Simulation summary

| compound | space group | theory | enthalpy of formation [eV/atom] |
|---|---|---|---|
| Hf4GeSi | I422 | r²SCAN | -0.75 |
| Ca2CuRuO6 | P21/c | r2SCAN+U | -1.98 |
| Sc-Pd-Al compound Sc4Pd3Al | P4/mmm | r²SCAN | -0.80 |
| La-Cu-Ga compound La3Cu6Ga5 | Immm | r²SCAN | -0.41 |
| Fe3B7O13F boracite | - | r2SCAN+U | -2.46 |
| lithium iron fluoride (Li2FeF5) | C2/c | r2SCAN+U | -2.91 |
| tantalum iron boride (TaFe3B2) | P6/mmm | r²SCAN | -0.17 |
| C8H24N4P4 | I41/a | r2SCAN+rVV10 | -0.27 |